{"compound": "V3BC", "space_group": "P21/m", "method": "r2SCAN", "net magnetic moment [μB per atom]": 0.00}
{"compound": "CaCl2", "space_group": "Fm-3m", "method": "r2SCAN+rVV10", "density [g/cm³]": 2.49, "energy above competing phases [meV/atom]": 41, "cohesive energy [eV/atom]": 4.38, "measured": "CaCl2 (Pnnm): cohesive energy 1217.4 kJ/mol (298 K, enthalpy of atomisation at 298.15 K); CaCl2 (hydrophilite, Pnnm): density 2.15 g/cm³"}